With RPBE//r2SCAN+rVV10, we obtain for the etch step (*O)3SiH + HF(g) + NH3(g) → (*O)3SiF + H2(g) + NH3(g) (HF replacing H, with NH3 as the proton's relay) on α-cristobalite SiO2(101) with 4.9 Si-H per nm² (simulation cell of 1.63 nm²) (remark: r2SCAN+rVV10 missed its lab check on barriers; a higher saddle may lie on the way; the saddle covers only a later part of the step) a barrier height ΔE‡ above the adsorbed pre-reaction complex of 0.91 eV and a ΔE‡ measured from the separated reactants of 0.58 eV.